Simulation summary

## plutonium dodecaboride (PuB₁₂) (Fm-3m), (001)-oriented surface, 7.4 Å thin film
r²SCAN results
work function Φ: 5.23 eV

## MgSn₂HgSe₄ (P2/m)
PBEsol results
density of states within about 0.4 eV of the Fermi energy: 0.223 states/eV per atom

## Ca₂Pt₇GaP₃ (F222), Sb_P (4-fold site), 1/12 substitution
SCAN+rVV10 results
remark: doubtful: it includes the strain energy of another functional's geometry
energy of substitution: 1.65 eV

## low-temperature monoclinic bismuth phosphate, Mo_P, 1/4 substitution
r²SCAN+rVV10 results
total spin moment per cell: 1 μ_B